DFT results

Q: What does RPBE//rev-vdW-DF2 give for the surface reaction CH3CH2OH_ads → CH2CH2OH_ads + H_ads on Ir(111) with 7.8 × 10¹⁴ cm⁻² of preadsorbed CO (A = 1.03 nm²) (remark: the layer rearranges into a higher form than its reference, and a lower one may exist; the barrier may be too high, as the path starts above the reactants' lowest state; the reactant is unbound in this method, so this means little)?
A: The activation barrier from the adsorbed reactant is 1.71 eV.

Q: What does optB88-vdW//rev-vdW-DF2 give for the reaction Hf(N(CH3)2)2(NH3)(Cp)* → Hf(N(CH3)2)(NH3)(Cp)* + N(CH3)2* on Hf/N-terminated HfN(100) (remark: the same calculation in rev-vdW-DF2 missed its lab check; the barrier may be too low, as DFT didn't follow the whole path)?
A: The activation barrier from the adsorbed reactant is 0.84 eV.

Q: What does rev-vdW-DF2 give for the formation of RuCl2(CO)2* and CO* from RuCl2(CO)3* on the (0001) facet of Ru already carrying 7.9 CO* per nm² (A = 1.02 nm²) (remark: this method missed its lab check on clean surfaces' barriers)?
A: The activation barrier from the adsorbed reactant is 0.42 eV, the energy of the transition state relative to the gas-phase reactant is -2.25 eV and the energy of the transition state less that on the clean surface, both relative to the gas is 2.38 eV.

Task: estimate the rev-vdW-DF2 result for the surface reaction NH3_ads → NH2_ads + H_ads on Mo(321) with 3.0 × 10¹⁴ cm⁻² of preadsorbed (CH3)3CN (A = 1.67 nm²) (remark: this method missed its lab check on clean surfaces' barriers; the layer rearranges into a lower form than its reference; the layer has a lower arrangement that the search missed; counts from the reactant's rearranged layer; the top may be too high, as its layer is in a higher form than the reactant's; the search may have missed a lower arrangement of the layer).
Answer: activation barrier from the adsorbed reactant 0.73 eV

Task: estimate the r2SCAN+rVV10//rev-vdW-DF2 result for the reaction Rh(acac)(cod)* → Rh(cod)* + acac* on Rh(211) precovered with 11.2 B per nm² (1.78 nm² cell, acac: acetylacetonate, cod: 1,5-cyclooctadiene) (remark: the same calculation in rev-vdW-DF2 missed its lab check on clean surfaces' barriers; the surface itself rearranges; the slab's lower magnetic state isn't used).
Answer: activation barrier from the adsorbed reactant 0.49 eV

Task: estimate the optB88-vdW//rev-vdW-DF2 result for the reaction Al(Me-amd)(C2H5)2* → Al(C2H5)2* + Me-amd* on Al-terminated NiAl(100) (Me-amd: N,N'-dimethylacetamidinate) (remark: the same calculation in rev-vdW-DF2 missed its lab check; a bond is so stretched that an adsorbate may be little more than its pieces).
Answer: activation barrier from the adsorbed reactant 0.79 eV

Task: estimate the rev-vdW-DF2 result for SiH2I* → SiH2* + I* on Co/Si-terminated CoSi2(110) (remark: this method missed its lab check).
Answer: activation barrier from the adsorbed reactant 0.04 eV

Task: estimate the optB88-vdW//rev-vdW-DF2 result for the reaction AlCl3* → AlCl2* + Cl* on Al-terminated θ-CuAl2(001) precovered with 3.8 (Cp) per nm² (A = 1.83 nm²) (remark: the same calculation in rev-vdW-DF2 missed its lab check on clean surfaces' barriers; the surface itself rearranges; the layer rearranges into a higher form than its reference, and a lower one may exist; the search may have missed a lower arrangement of the layer; only an estimate, as no saddle converged).
Answer: activation barrier from the adsorbed reactant 1.48 eV